First-principles data

Within MS2, Cu$_2$OS (P-4m2, No. 115) (remark: doubtful: it includes the strain energy of another functional's geometry) is found to have an E$_{form}$ of -0.2 eV atom⁻¹.
LuSbPNF$_2$ (Pmm2, No. 25) (periodic 1/1 multilayer) was studied in PET-MAD-S 1.6 (machine-learned potential), where its E$_{form}$ equals -1.8 eV atom⁻¹.
LaLuTa2O8 (C2) (1 + 1 superlattice) was studied in SevenNet-0 (machine-learned potential), where its E$_{form}$ equals -3.3 eV atom⁻¹.
AgCuIn2S4 (I-4) was studied in GGA-PBE, where its E$_{form}$ equals -0.5 eV atom⁻¹.
ScRu$_3$C (Pm-3m, No. 221) was studied in GGA-PBE, where its E$_{form}$ equals -0.3 eV atom⁻¹.
Sc$_2$ZrAs$_2$Se$_2$ (Pmmm, No. 47) was studied in GGA-PBE, where its E$_{form}$ equals -1.3 eV atom⁻¹.
Within PBE+rVV10L, a sheet of PtSe$_2$ (remark: doubtful: it includes the strain energy of another functional's geometry) is found to have an E$_{form}$ of -0.3 eV atom⁻¹.
ordered Hf$_{0.5}$Ti$_{0.5}$Ge (Amm2, No. 38) was studied in MS2 (remark: doubtful: it includes the strain energy of another functional's geometry), where its E$_{form}$ equals -0.5 eV atom⁻¹.
Within GGA-PBE, CsLaHf$_2$O$_6$ (Amm2, No. 38) (remark: doubtful) is found to have an E$_{form}$ of -3.2 eV atom⁻¹.
ordered Hf$_{0.25}$Zr$_{0.25}$Ti$_{0.5}$Ge (Pmm2, No. 25) (periodic 1/1 multilayer) was studied in GGA-PBEsol, where its E$_{form}$ equals -0.6 eV atom⁻¹.
ordered Ti$_2$Al$_{0.5}$Ga$_{0.5}$C (P-3m1, No. 164) (periodic 2/2 multilayer) was studied in PET-OMAD-S (machine-learned potential), where its E$_{form}$ equals -0.8 eV atom⁻¹.
Within r²SCAN, Y$_2$Ag$_2$MgSn (P3m1, No. 156) (periodic 1/1 multilayer) is found to have an E$_{form}$ of -0.4 eV atom⁻¹.